Within r2SCAN+rVV10 with HSE06 band edges, rhombohedral Bi$_2$Te$_3$(0001) covered by orthorhombic BaGeO$_3$(001) is found to have a valence offset (film less substrate) of -1.55 eV and a conduction offset (film less substrate) of 3.87 eV. Within DD-RSH-CAM, a S-site vacancy in YSbS$_3$ [P2$_1$/m, #11] (site 2e at 0.46 0.25 0.33) is found to have a transition level above valence band (+2/0) of 0.82 eV and a transition level below conduction band (+2/0) of 0.65 eV. NASICON NaZr$_2$(PO$_4$)$_3$ (at 300 K) was studied in r2SCAN, where its lattice thermal conductivity within one 100 nm grain (a) equals 1.9 W/(m K) and its lattice thermal conductivity within one 100 nm grain (b) equals 1.9 W/(m K). Cl on the S site in SrBiS$_2$F [P4/nmm, #129] (site 2c at 0.25 0.25 0.81, in the growth that favours it most) was studied in r2SCAN+rVV10 with HSE06 band edges (remark: further charges may be stable; By its imaginary polar vibration the perfect crystal would distort at 0 K, and these numbers are for the undistorted form), where its formation energy with Fermi level in mid gap equals -0.33 eV. SrCaMnTiO$_6$ [P4mm, #99] was studied in r2SCAN with spin–orbit coupling, where its magnetic anisotropy constant equals 0.029 MJ/m³ and its magnetic anisotropy energy equals 0.020 meV per magnetic atom. Ti$_2$PdPtCu$_2$Ga$_2$ [P$\bar{4}$m2, #115] was studied in r2SCAN, where its field gradient Vzz (Pt) equals -0.98 ×10²¹ V/m² and its field gradient's asymmetry (Pt) equals 0.00. MnFeP2 [P21/m] was studied in r2SCAN with spin–orbit coupling, where its magnetic anisotropy constant equals 0.14 MJ/m³ and its magnetic anisotropy energy equals 0.020 meV per magnetic atom. Nb$_2$MnB$_2$ [Immm, #71] was studied in r2SCAN with spin–orbit coupling, where its orbital moments (spins along b, Mn) equals 0.020 μB and its orbital moments (spins along c, Mn) equals 0.008 μB. Gold-197 Mössbauer spectra of KCdAuS$_2$ [P2/c, #13] was studied in r2SCAN+rVV10, where its quadrupole splitting (Au) equals -5.98 mm/s, its field gradient Vzz (Au) equals -56.1 ×10²¹ V/m² and its field gradient's asymmetry (Au) equals 0.18. La on the Ba site in BaSr$_2$F$_6$ [I4/mmm, #139] (in the growth that favours it most) was studied in r2SCAN with HSE06 band edges (remark: further charges may be stable), where its formation energy with Fermi level in mid gap equals -2.93 eV. Within r2SCAN, BaPdPtGa$_3$ [Cmcm, #63] is found to have a field gradient Vzz (Pt) of -13.6 ×10²¹ V/m² and a field gradient's asymmetry (Pt) of 0.06. CrSnO$_4$ [C2/m, #12] was studied in r2SCAN with spin–orbit coupling, where its magnetic anisotropy constant equals 0.043 MJ/m³ and its magnetic anisotropy energy equals 0.018 meV per magnetic atom. Iridium-193 Mössbauer spectra of CrNiIr$_2$ [Pmmm, #47] was studied in r2SCAN, where its quadrupole splitting (Ir) equals 1.25 mm/s, its field gradient Vzz (Ir) equals 8.11 ×10²¹ V/m² and its field gradient's asymmetry (Ir) equals 0.01. Within r2SCAN+rVV10, gold-197 Mössbauer spectra of AuAlSe$_2$ [I$\bar{4}$2m, #121] is found to have a quadrupole splitting (Au) of -5.65 mm/s, a field gradient Vzz (Au) of -50.2 ×10²¹ V/m² and a field gradient's asymmetry (Au) of 0.61. FePd2Se6 [C2/m] was studied in r2SCAN+rVV10, where its states at the Fermi level per eV per atom of its element (Fe 3d) equals 0.51, its states at the Fermi level per eV per atom of its element (Pd 4d) equals 0.15 and its states at the Fermi level per eV per atom of its element (Se 4p) equals 0.26. LaAuSb$_2$ [P4/nmm, #129] was studied in revPBE+D3, where its longitudinal speed of sound equals 3.60 km/s, its transverse speed of sound equals 1.94 km/s and its Debye temperature equals 219 K. Within r2SCAN+rVV10, Cd$_4$BeSe$_5$ [I$\bar{4}$, #82] is found to have a rms displacement at 298 K (Cd, c) of 0.135 Å, a rms displacement at 298 K (Cd, perpendicular to c) of 0.136 Å, a rms displacement at 298 K (Be, c) of 0.115 Å, a rms displacement at 298 K (Be, perpendicular to c) of 0.116 Å, a rms displacement at 298 K (Se, c) of 0.114 Å and a rms displacement at 298 K (Se, perpendicular to c) of 0.114 Å. An O interstitial in Ta$_2$O$_3$(TeO$_3$)$_2$ [P2$_1$/c, #14] (in the growth that favours it most) was studied in r2SCAN with HSE06 band edges (remark: further charges may be stable), where its formation energy with Fermi level at valence band top (charge +2) equals -1.07 eV and its formation energy with Fermi level at valence band top (charge +1) equals 0.75 eV. NiRh$_6$Pt$_5$ [Immm, #71] was studied in r2SCAN with spin–orbit coupling, where its orbital moments (spins along b, Ni) equals 0.029 μB and its orbital moments (spins along c, Ni) equals 0.043 μB. Within r2SCAN+rVV10, the Ti(0001)/TiSi-terminated Mn5Si3-structured Ti$_5$Si$_3$(0001) interface is found to have a contact angle of 42 degrees. Zr3MnCo7Ir [R3m] was studied in r2SCAN with spin–orbit coupling, where its orbital moments (spins along c, Mn) equals 0.029 μB, its orbital moments (spins along c, Ir) equals 0.082 μB, its orbital moments (spins along a, Mn) equals 0.023 μB and its orbital moments (spins along a, Ir) equals 0.048 μB. CuAuSe$_3$ [Pnma, #62] was studied in r2SCAN, where its field gradient Vzz (Au) equals 15.4 ×10²¹ V/m² and its field gradient's asymmetry (Au) equals 0.78. Within r2SCAN with spin–orbit coupling, holes in CaBi2Se4 [R-3m] (remark: The undoped crystal's own electrons and holes change the coefficient by 10 μV/K or more up to 10¹⁸ per cm³ at 600 K and up to 10¹⁹ at 900 K, and the second set's often at heavier doping and lower temperature too. Those values, of which some even have their sign reversed, hang on the gap, and on giving electrons and holes the same relaxation time. r2SCAN usually makes a gap too narrow. HSE06 gives these bands a gap of 0.58 eV) is found to have a Seebeck coefficient at 600 K (doping 1e+21 per cm³) of 51 μV/K. C36 TiCo2 [P63/mmc] was studied in r2SCAN with spin–orbit coupling, where its magnetic anisotropy constant equals 0.11 MJ/m³, its magnetic anisotropy energy equals 0.012 meV per magnetic atom, its magnetic anisotropy field equals 0.43 T, its magnetic hardness parameter equals 0.58 and its bound on the energy product equals 78 kJ/m³. Mobile holes (h⁺) in K$_4$CdBr$_6$ [R$\bar{3}$c, #167] was studied in HSE06 with spin–orbit coupling (remark: The holes are so heavy that they may hop rather than move in bands, which the calculation assumes), where its highest power factor over relaxation time (600 K) equals 9.9 ×10¹⁰ W/(m K² s) and its highest power factor over relaxation time (900 K) equals 10 ×10¹⁰ W/(m K² s). VCoP [Pnma] was studied in r2SCAN with spin–orbit coupling, where its magnetic anisotropy constant equals 0.045 MJ/m³ and its magnetic anisotropy energy equals 0.0095 meV per magnetic atom. Within HSE06, cubic CuCl(110) covered by tetragonal Si$_3$Ge(112) [diamond structure (110)] (remark: this method missed its lab check) is found to have a valence offset (film less substrate) of 0.49 eV. Within r2SCAN+rVV10, BaAuGeTe3 [P21/m] is found to have a quadrupole coupling size (Au) of 119 MHz and a highest NQR line (Au) of 67.0 MHz. Within r2SCAN+rVV10, PaSe$_4$Br$_6$ [P$\bar{1}$, #2] is found to have a net magnetic moment of 0.00 μB/atom. V$_5$Al$_4$ [I4/mmm, #139] was studied in r2SCAN, where its energy above hull equals 126 meV/atom. Sm$_5$Si$_3$C [P6$_3$/mcm, #193] was studied in r2SCAN, where its energy above hull equals 65 meV/atom. the Au(001)/orthorhombic perovskite-structured LaScO$_3$(010) interface was studied in r2SCAN+rVV10, where its spacing equals 2.22 Å.